First-principles data

Within DFT-HSE06, a neutral N vacancy (V_N) (7-fold site) in N4NbTiZr2 (space group P-6m2) (pure-element reservoirs, 72-atom supercell) (remark: doubtful: it includes the strain energy of another functional's geometry) is found to have a formation energy of 2.6 eV.

Within DFT-PBEsol, the (10-10) surface of MgZn2O3 (space group P-3m1) (7.8 Å film) is found to have an electron affinity (EA) of 5.3 eV.

The (010) facet of MnPdTe4 (space group C2/m) (film 4.0 angstroms in thickness) was studied in DFT-r2SCAN (remark: doubtful), where its E_surf equals 0.3 J m-2.

The (10-10) surface of Ti2RuAl3 (space group P63/mmc) (13.2 Å film) was studied in DFT-HSE06, where its electronic DOS in a window of about ±0.2 eV centered on the Fermi energy equals 0.684 states/eV per atom.